First-principles data

[PBE] Zn4Se3O (Amm2): volume = 21 Å³ per atom
[rVV10] W2MoS4Se2 (Cm): theoretical band gap = 0.8 eV
[PET-OMat-S (machine-learned potential)] NiFe(11-20) surface (P-6m2), 8.6 Å film: surface energy = 2.4 J/m²
[PBE] ZnAuGe2 (Pmn2_1): lattice constant a = 4.016 Å, lattice constant b = 6.538 Å, lattice constant c = 5.789 Å, density = 8.905 g/cm³, mean distance to the nearest neighbour = 2.663 Å, shortest distance between two atoms = 2.601 Å
[r²SCAN] LaNi2Ge2(1 0 0) surface (I4/mmm), 8.3 Å film: density of states within about 0.2 eV of the Fermi level = 0.626 states/eV per atom
[HSE06] Na3LiS4 (P-6m2), (11-20) surface, 10.8 Å film: theoretical smallest direct gap = 2.323 eV
[r²SCAN] chalcopyrite ZnSnSb2(1 1 0) surface, 6.7 Å film: work function = 4.8 eV
[LDA] CaMnFeAs2(1 0 0) surface (I-4m2), 3.8 Å film: work function = 4.5 eV